First-principles data

With scalar-relativistic LDA, we obtain for an isolated neutral Pd–Hf atom pair (for the lowest-energy unrestricted determinant found) (remark: unlike r2SCAN's) a net number of unpaired spins (0.6 Å apart) of 2 and a net number of unpaired spins (1.4 Å apart) of 0.00.

With scalar-relativistic r²SCAN, we obtain for an isolated neutral C–Mn atom pair (for the lowest-energy unrestricted determinant found) a net number of unpaired spins (0.35 Å apart) of 1, a net number of unpaired spins (0.4 Å apart) of 1, a net number of unpaired spins (0.45 Å apart) of 1, a net number of unpaired spins (0.5 Å apart) of 1, a net number of unpaired spins (0.6 Å apart) of 1 and a net number of unpaired spins (0.7 Å apart) of 3.

Calculations on an isolated neutral Rh–Sb atom pair (for the lowest-energy unrestricted determinant found) with scalar-relativistic r²SCAN yield a net number of unpaired spins (1 Å apart) of 2, a net number of unpaired spins (1.1 Å apart) of 2, a net number of unpaired spins (1.2 Å apart) of 2, a net number of unpaired spins (1.3 Å apart) of 2, a net number of unpaired spins (1.4 Å apart) of 2 and a net number of unpaired spins (1.5 Å apart) of 0.00.

Calculations on an isolated pair of neutral Sc and Ru atoms (lowest electronic state found, spin-unrestricted) with scalar-relativistic r²SCAN yield a net number of unpaired spins (1.2 Å apart) of 1, a net number of unpaired spins (1.3 Å apart) of 1, a net number of unpaired spins (1.4 Å apart) of 1, a net number of unpaired spins (1.5 Å apart) of 1, a net number of unpaired spins (1.6 Å apart) of 1 and a net number of unpaired spins (1.8 Å apart) of 1.

Calculations on an isolated neutral Al–S atom pair (for the lowest-energy unrestricted determinant found) with scalar-relativistic MP2 (remark: unlike r2SCAN's) yield a net number of unpaired spins (0.3 Å apart) of 3.

With scalar-relativistic r²SCAN, we obtain for an isolated neutral Ga–Hf atom pair (for the lowest-energy unrestricted determinant found) a net number of unpaired spins (0.8 Å apart) of 3, a net number of unpaired spins (0.9 Å apart) of 3, a net number of unpaired spins (1 Å apart) of 1, a net number of unpaired spins (1.1 Å apart) of 1, a net number of unpaired spins (1.2 Å apart) of 1 and a net number of unpaired spins (1.3 Å apart) of 1.

With scalar-relativistic r²SCAN, we obtain for an isolated pair of neutral Li and Br atoms (lowest electronic state found, spin-unrestricted) (remark: spin-contaminated, so the true ground state's may differ) a net number of unpaired spins (0.125 Å apart) of 0.00 and a net number of unpaired spins (0.15 Å apart) of 0.00.

With scalar-relativistic CCSD(T), we obtain for an isolated pair of neutral He and La atoms (lowest electronic state found, spin-unrestricted) (remark: unlike r2SCAN's) a net number of unpaired spins (1.4 Å apart) of 1, a net number of unpaired spins (1.5 Å apart) of 1, a net number of unpaired spins (1.6 Å apart) of 1, a net number of unpaired spins (1.8 Å apart) of 1, a net number of unpaired spins (2 Å apart) of 1 and a net number of unpaired spins (2.2 Å apart) of 1.

With scalar-relativistic ωB97M-V, we obtain for an isolated neutral Sb–Pb atom pair (for the lowest-energy unrestricted determinant found) (remark: unlike r2SCAN's) a net number of unpaired spins (0.5 Å apart) of 1.

With scalar-relativistic r²SCAN, we obtain for an isolated neutral I–Au atom pair (for the lowest-energy unrestricted determinant found) a net number of unpaired spins (0.4 Å apart) of 2, a net number of unpaired spins (0.45 Å apart) of 2, a net number of unpaired spins (0.5 Å apart) of 2, a net number of unpaired spins (0.6 Å apart) of 4, a net number of unpaired spins (0.8 Å apart) of 2 and a net number of unpaired spins (1 Å apart) of 0.00.

Calculations on an isolated neutral Mn–Zr atom pair (for the lowest-energy unrestricted determinant found) with scalar-relativistic LDA (remark: unlike r2SCAN's) yield a net number of unpaired spins (0.3 Å apart) of 1.

With scalar-relativistic r²SCAN, we obtain for an isolated neutral Sc–Sr atom pair (for the lowest-energy unrestricted determinant found) a net number of unpaired spins (2.2 Å apart) of 3 and a net number of unpaired spins (2.4 Å apart) of 3.

With scalar-relativistic MP2, we obtain for an isolated neutral As–Pd atom pair (for the lowest-energy unrestricted determinant found) (remark: unlike r2SCAN's) a net number of unpaired spins (1.4 Å apart) of 1, a net number of unpaired spins (1.5 Å apart) of 1, a net number of unpaired spins (2 Å apart) of 1 and a net number of unpaired spins (2.2 Å apart) of 1.

Calculations on an isolated pair of neutral Na and Se atoms (lowest electronic state found, spin-unrestricted) with scalar-relativistic r²SCAN yield a net number of unpaired spins (0.5 Å apart) of 1, a net number of unpaired spins (0.6 Å apart) of 1, a net number of unpaired spins (0.7 Å apart) of 1, a net number of unpaired spins (0.8 Å apart) of 1, a net number of unpaired spins (0.9 Å apart) of 1 and a net number of unpaired spins (1 Å apart) of 1.

Calculations on an isolated neutral C–Sr atom pair (for the lowest-energy unrestricted determinant found) with scalar-relativistic r²SCAN yield a net number of unpaired spins (0.125 Å apart) of 2, a net number of unpaired spins (0.15 Å apart) of 2, a net number of unpaired spins (0.2 Å apart) of 2, a net number of unpaired spins (0.25 Å apart) of 2, a net number of unpaired spins (0.3 Å apart) of 2 and a net number of unpaired spins (0.35 Å apart) of 2.

Calculations on an isolated neutral Ca–Fe atom pair (for the lowest-energy unrestricted determinant found) with scalar-relativistic ωB97M-V (remark: unlike r2SCAN's) yield a net number of unpaired spins (2 Å apart) of 4.